DFT results

1. a-InGaZnO4 at a low density of 5.24 g/cm³, Zn atom (neighbours O at 1.90 and 2.03 Å; H at 1.57 and 1.91 Å; nearest metal Ga at 3.01 Å; 1.57 Å from the defect) at an O vacancy holding two H (charge 0; as two H on metals; the missing O was bonded to 1 In, 1 Ga and 1 Zn; nearest metals Ga at 1.7 Å, Zn at 1.8 Å, In at 2.7 Å, Zn at 2.8 Å and In at 3.5 Å): r2SCAN meta-GGA (remark: not checked against measurements; a learned potential made the glass; with the core hole its sign may differ) initial-state Zn 1s binding energy relative to the average for zinc in the defect-free film 0.65 eV, initial-state ΔBE(Zn 1s) vs. the same atom without the defect 0.89 eV
2. a-InZnO (In:Zn = 1:3), Zn atom (bonded to 4 O; 2.59 Å from the defect) at interstitial H (charge -1; as a hydroxyl; nearest metals In at 2.3 Å, Zn at 2.4 Å, Zn at 2.6 Å, In at 2.7 Å and Zn at 2.7 Å): r2SCAN meta-GGA (remark: not checked against measurements; a learned potential made the glass; it may ionize in a larger cell; metals trap two of the electrons, and in HSE06 such forms are almost never as stable as charge +1; without the cell's charged background, about 0.2 eV higher per unit of positive charge; with the core hole its sign may differ) initial-state Zn 1s binding energy relative to the average for zinc in the defect-free film 0.25 eV, initial-state ΔBE(Zn 1s) vs. the same atom without the defect 0.16 eV
3. a-In–Ga–Zn–O with cation ratio In:Ga:Zn = 1:3:6, Zn atom (bonded to 4 O; 2.71 Å from the defect) at interstitial H (charge -1; as a hydroxyl; nearest metals Zn at 2.4 Å, Zn at 2.4 Å, In at 2.6 Å, Zn at 2.7 Å and Zn at 2.7 Å): r2SCAN meta-GGA (remark: not checked against measurements; a learned potential made the glass; metals trap two of the electrons, and in HSE06 such forms are almost never as stable as charge +1; without the cell's charged background, about 0.2 eV higher per unit of positive charge; with the core hole its sign may differ) initial-state Zn 1s binding energy relative to the average for zinc in the defect-free film -0.30 eV, initial-state ΔBE(Zn 1s) vs. the same atom without the defect -0.03 eV
4. a-In–Ga–Zn–O with cation ratio In:Ga:Zn = 1:1:2, Zn atom (bonded to 5 O; 2.45 Å from the defect) at interstitial H (charge -1; as a hydroxyl; nearest metals Zn at 2.3 Å, Zn at 2.5 Å, Zn at 2.6 Å, In at 2.9 Å and Zn at 2.9 Å): r2SCAN meta-GGA (remark: not checked against measurements; a learned potential made the glass; it may ionize in a larger cell; metals trap two of the electrons, and in HSE06 such forms are almost never as stable as charge +1; includes a lasting rearrangement of the glass; without the cell's charged background, about 0.2 eV higher per unit of positive charge; with the core hole its sign may differ) initial-state Zn 1s binding energy relative to the average for zinc in the defect-free film 0.27 eV, initial-state ΔBE(Zn 1s) vs. the same atom without the defect 0.20 eV
5. amorphous In-Zn oxide (In:Zn = 1:5), Zn atom (bonded to 4 O; 3.49 Å from the defect) at an O vacancy holding two H (charge 0; as two H on metals; the missing O was bonded to 3 In; nearest metals In at 2.0 Å, In at 2.3 Å, In at 2.8 Å, Zn at 3.5 Å and Zn at 3.6 Å): r2SCAN meta-GGA (remark: not checked against measurements; a learned potential made the glass; with the core hole its sign may differ) initial-state Zn 1s binding energy relative to the average for zinc in the defect-free film 0.03 eV, initial-state ΔBE(Zn 1s) vs. the same atom without the defect 0.11 eV
6. amorphous In-Ga-Zn oxide (In:Ga:Zn = 1:1:4), Zn atom (bonded to 4 O; 3.23 Å from the defect) at an O vacancy holding one H (charge -1; as H on metal; the missing O was bonded to 1 Ga and 2 Zn; nearest metals Ga at 1.9 Å, Zn at 2.0 Å, Zn at 2.5 Å, Zn at 3.5 Å and Zn at 3.6 Å): r2SCAN meta-GGA (remark: not checked against measurements; a learned potential made the glass; metals trap two of the electrons, and in HSE06 such forms are almost never as stable as charge +1; includes a lasting rearrangement of the glass; without the cell's charged background, about 0.2 eV higher per unit of positive charge; with the core hole its sign may differ) initial-state Zn 1s binding energy relative to the average for zinc in the defect-free film -0.02 eV, initial-state ΔBE(Zn 1s) vs. the same atom without the defect 0.13 eV